First-principles data

Crystal & Space group & System & Theory & Result \\
\hline
Ta3W2Mo & Cmmm & neutral Mo-on-Ta antisite (next to 2 Mo and 6 W), 36-atom cell & N12 & density of states within about 0.4 eV of the Fermi level 0.720 states/eV per atom \\
Mo$_3$B$_2$ & #127 & Cr at the Mo position (CrMo) (12-fold site), site fraction 1/18 & DFT-PBEsol & density of states within about 0.4 eV of the Fermi level 0.542 states/eV per atom \\
TaZn3 & P4/mmm & - & DFT-r2SCAN & density of states within about 0.4 eV of the Fermi level 0.235 states/eV per atom \\
AlCuAgSc & #216 & Pb at the Al position (PbAl), site fraction 1/8 & OFR2 & density of states within about 0.4 eV of the Fermi level 0.364 states/eV per atom \\
Sc$_5$Se$_4$S & #87 & neutral Sc-on-Se antisite defect (ScSe), 30-atom simulation cell & SCAN+rVV10 & density of states within about 0.4 eV of the Fermi level 0.611 states/eV per atom \\
In$_2$ZnY & #123 & Sc at the Y position (ScY), site fraction 1/8 & WC & density of states within about 0.4 eV of the Fermi level 0.388 states/eV per atom \\
Ga$_3$Pt$_4$La$_2$Si & #21 & neutral Pt vacancy (VPt) (site 3 of 3), 30-atom simulation cell & SCAN+rVV10 & density of states within about 0.4 eV of the Fermi level 0.502 states/eV per atom \\
TiScMgS$_4$ & #74 & neutral Mg vacancy (VMg), 28-atom simulation cell & DFT (LDA) & density of states within about 0.4 eV of the Fermi level 0.367 states/eV per atom; spin polarisation near the Fermi level 34.41 %; net spin moment of the cell 1.751 μB; largest spin moment on one atom 0.470 μB \\
TaIr3 & R-3m & Nb substituting for Ta (site 1 of 2), 1 in 12 & DFT-r2SCAN & density of states within about 0.4 eV of the Fermi level 0.376 states/eV per atom \\
Ti3Sn & Pm-3m & Pb substituting for Sn, 1 in 8 & DFT-r2SCAN & density of states within about 0.4 eV of the Fermi level 1.348 states/eV per atom \\
Nb$_2$HfSr$_3$O$_9$ & #123 & neutral Sr vacancy (VSr) (site 1 of 2), 30-atom simulation cell & AM05 & density of states within about 0.4 eV of the Fermi level 0.178 states/eV per atom \\
SnPt$_2$Ca$_2$ & #12 & - & DFT-HSE06 & density of states within about 0.4 eV of the Fermi level 0.352 states/eV per atom \\
Ta$_2$Hf$_2$C$_3$ & #2 & - & rev-vdW-DF2 & density of states within about 0.4 eV of the Fermi level 0.280 states/eV per atom \\
Ga$_4$MoVZr & #119 & - & rVV10 & density of states within about 0.4 eV of the Fermi level 0.534 states/eV per atom \\
Ti$_6$ZrN$_7$ & #139 & Cl at the N position (ClN) (site 1 of 4), 14.3% Cl-doped & DFT-HSE06 & density of states within about 0.4 eV of the Fermi level 0.338 states/eV per atom \\
Sn$_5$Cu$_2$AgAu$_4$ & #156 & - & HISS & density of states within about 0.4 eV of the Fermi level 0.308 states/eV per atom \\